Simulation summary

MoNSiW [Pmm2, orthorhombic], +1% axial strain in the [010] direction / PBE / calculated energy gap 0.0 eV